Task: estimate the ωB97M-V//ωB97X-D3(BJ) result for the reaction CoOCl2(g) → CoCl2(g) + O(g) (remark: not checked against measurements; unsure, as CCSD(T) disagrees).
Answer: bond dissociation energy at 0 K 1.29 eV

Q: What does transition-state theory on RPBE//r²SCAN+rVV10 give for the etch step *OH + *OH → *O + H2O(g) (H2O forming from OH and a neighbouring OH; once the site has reacted with 2 HCl) on adsorbate-free amorphous HfO2 (A = 1.19 nm² per surface cell) (remark: not checked against measurements; one patch of a glass that a learned potential made; the initial surface may have a lower form; the products lie above the transition state)?
A: The log10 of the rate constant of crossing the barrier in s⁻¹ (25 °C) is -7.2, the log10 of the rate constant of crossing the barrier in s⁻¹ (250 °C) is 1.5 and the log10 of the rate constant of crossing the barrier in s⁻¹ (600 °C) is 6.2.

Q: What does ωB97M(2)//PBE0-D3(BJ) give for the gas-phase reaction Ir(Me-amd)(chd) + NH3 → Ir(NH2)(chd) + HMe-amd (Me-amd: N,N'-dimethylacetamidinato, chd: 1,3-cyclohexadiene) (remark: not checked against measurements)?
A: The reaction enthalpy at 298 K is 96.1 kJ/mol.

Task: estimate the r²SCAN+rVV10 result for the band of the bend of OH bonded to Si (mixed with the motion of the slab's own bonds; Si-O stretch of OH bonded to Si; 2 modes per cell) at the reacting site before the step O-H* + InMe3 → O-InMe2* + CH4 on alpha-cristobalite SiO2 (101) surface carrying 4.9 × 10¹⁴ single silanols/cm² (A_cell = 1.6 nm²) (remark: such values missed their lab check in r2SCAN+rVV10).
Answer: harmonic wavenumber of the band's lowest mode 957 cm-1 and harmonic wavenumber of the band's highest mode 983 cm-1

Task: estimate the LAK on r²SCAN geometries result for an O atom (bonded to 2 In, 1 Ga and 1 Zn; 3.92 Å from the defect) at an O vacancy holding one H (charge +1; as H on metal; the missing O was bonded to 1 In and 2 Ga; nearest metals Ga at 1.9 Å, Ga at 1.9 Å, In at 2.7 Å, Zn at 3.4 Å and In at 3.5 Å) in a-In–Ga–Zn–O with cation ratio In:Ga:Zn = 1:3:2 (remark: such values missed their lab check; a learned potential made the glass).
Answer: quadrupole coupling C_Q of ¹⁷O -2.50 MHz

Task: estimate the DFT (r2SCAN) result for germanium (Ge) in Fd-3m, no. 227 (fully relaxed (111)[11-2] shear deformation).
Answer: volume change (at 21% shear strain) -0.7 %, volume change (at 24.5% shear strain) -1.0 %, volume change (at 28% shear strain) -1.5 %, volume change (at 31.5% shear strain) -2.1 %, volume change (at 35% shear strain) -2.7 % and volume change (at 38.5% shear strain) -3.5 %

Task: estimate the ωB97M-V/SMD//B3LYP-D4 result for the aqueous cleavage of the In-O bond of In(OH)2(H2O)-OZn(OH)(H2O)2 (a cluster model of an oxide of In, Ga, Zn or Sn, such as IGZO or ITO) by OH⁻ (3 further explicit waters, etchant at 1 mol/L, hydrolysis) (remark: this method missed its lab check; the change with temperature is unreliable; the metal has fewer neighbors than in many solids, so may react far more easily than its film; the metal may hold too few waters; ωB97M-V's barriers on metals are below measured ones; forms with a further bridge, which can be much lower, were left out).
Answer: Gibbs energy barrier at 80 °C (largest rise from the reactants or any minimum reached first) 38.7 kJ/mol and log10 of the Eyring rate per bond in s⁻¹ (80 °C, 1 mol/L of etchant) 7.1

Task: estimate the ωB97X-D3(BJ) result for gaseous Si2F6⁺ (doublet, cation of: hexafluorodisilane).
Answer: zero-point energy 0.528 eV and highest harmonic wavenumber 1118 cm-1

Q: What does LAK give for RuScGe in P-62m, no. 189 (structure optimized with r2SCAN)?
A: The product ρλ of resistivity and mean free path (constant mean free path, along a) is 389 ×10⁻¹⁶ Ω m², the product ρλ of resistivity and mean free path (constant mean free path, along c) is 10.8 ×10⁻¹⁶ Ω m² and the product ρλ of resistivity and mean free path (constant mean free path, from the conductivity's mean over directions) is 30.6 ×10⁻¹⁶ Ω m².

Q: What does ωB97M-V/C-PCM//B3LYP-D4 give for the aqueous reaction Si(NH2)(OH)2-N(SiH3)2 + OH⁻ (Si–N scission, SiN_x cluster model) (3 extra explicit H2O, [etchant] = 1 M, associative pathway) (remark: this method missed its lab check)?
A: The Gibbs energy of the reactant complex relative to the separated reactants (25 °C) is -5.7 kJ/mol, the Gibbs energy of the first transition state relative to the separated reactants (Si-O forms and H transfer, 25 °C) is 40.6 kJ/mol, the Gibbs energy of the first intermediate relative to the separated reactants (adduct, 25 °C) is 15.0 kJ/mol, the Gibbs energy of the second transition state relative to the separated reactants (H transfer, 25 °C) is 32.5 kJ/mol, the Gibbs energy of the second intermediate relative to the separated reactants (adduct, 25 °C) is 21.9 kJ/mol and the Gibbs energy of the third intermediate relative to the separated reactants (adduct, 25 °C) is 0.2 kJ/mol.

Q: What does PBEsol ΔSCF on r²SCAN geometries give for a vacancy of C in 4H-SiC in P63mc (4H polytype, charge -2, on the C site with 4 Si at 1.89 Å, atom: Si with 3 C at 1.90 to 1.97 Å and 1 Si at 2.46 Å, 1.9 Å from the defect) (remark: such values missed their lab check; the frozen core may make Si's shifts 10 to 20% too large)?
A: The core-level Si 2p binding-energy shift (relative to the same site in the perfect crystal) is -1.59 eV and the core-level Si 2p binding-energy shift (relative to the mean over Si's sites in the perfect crystal) is -1.57 eV.

Q: What does rev-vdW-DF2 give for adsorbed AlH2(N(CH3)2) on IrAl(110) with Al/Ir termination (remark: this method missed its lab check; a bond is so stretched that an adsorbate may be little more than its pieces)?
A: The adsorption energy (negative if bound) is -3.66 eV and the formation energy (against Al(s), CH4(g), NH3(g) and H2(g)) is -1.29 eV.